Computed values

[HSE06] anatase titanium dioxide, germanium replacing titanium, charge +1, spin 1/2, about Cs symmetry, nucleus: Ti with 6 O at 1.83 to 2.09 Å, 2.09 Å from the atom with the most spin: principal ⁴⁷Ti hyperfine value (smallest in size) = 2.44 MHz, principal ⁴⁷Ti hyperfine value (middle in size) = 2.98 MHz, principal ⁴⁷Ti hyperfine value (largest in size) = 3.02 MHz, core-polarization part of the isotropic ⁴⁷Ti hyperfine coupling = -1.10 MHz